First-principles data

crystal, symmetry, system, theory, remark, result
LaAs2, P21/c, "(001) surface, 10.2 Å film", DFT-PBEsol, -, electron affinity 3.32 eV
orthorhombic KAs, P2_12_12_1, "(001) surface, 11.5 Å film", PET-OMAD-S (machine-learned potential), -, surface energy 0.21 J/m2
hexagonal indium bismuthide (InBi), P6_3mc, -, DFT-r2SCAN, -, theoretical band gap 0.00 eV
La4Ni3O8, I4/mmm, "Fe substituting for Ni (site 1 of 2), 1 in 6", r²SCAN+rVV10, -, density of states within about 0.4 eV of the Fermi level 0.103 states/eV per atom; spin polarisation near the Fermi level 12.19 %; net spin moment of the cell 7.962 μB; largest spin moment on one atom 3.328 μB
alpha-tin monosulfide, -, "Ir-for-Sn substitution (IrSn), 1 in 16", DFT-r2SCAN, -, substitution energy 2.38 eV
MnCo2Al, Fm-3m, "(110) surface, 4.0 Å film", PBEsol+DMFT, -, largest lasting moment of a d shell in the paramagnet 3.148 μB; largest instantaneous moment of a d shell 3.399 μB
hexagonal Mo2HfN3, P6_322, "(10-10) surface, 4.3 Å film", WC, -, density of states within about 0.2 eV of the Fermi level 0.613 states/eV per atom
tetragonal Ga3AgBa, I4mm, "neutral antisite Ga on the Ag sublattice (GaAg), 25-atom cell, from the pure elements", DFT-HSE06, doubtful: it includes the strain energy of another functional's geometry, defect formation energy -0.54 eV
InGa4BAs6, Pm, -, DFT-HSE06, -, theoretical band gap 0.81 eV
monoclinic AlIn4P3SbAs, Cm, -, DFT-HSE06, -, density 4.823 g/cm³; mean distance to the nearest neighbour 2.532 Å; lattice constant a 22.00 Å; lattice constant b 4.214 Å; lattice constant c 5.982 Å; β of the conventional cell 105.6 °
D019 Ti3In, P63/mmc, -, DFT-HSE06, "doubtful: the average over energy may be far from the value at the Fermi level itself, and can even change the other way", density of states within about 0.4 eV of the Fermi level 0.672 states/eV per atom
CoAuIn2Sb2, -, "thin (11-20)-oriented layer, about 9 Å thick (on the ordered crystal's own axes), with Sn for the outermost In", DFT-HSE06, -, theoretical band gap 0.00 eV